Simulation summary

Compound	Symmetry	Functional	Static dielectric constant
LiGdCl4	I41/a	r2SCAN and HSE06	9.3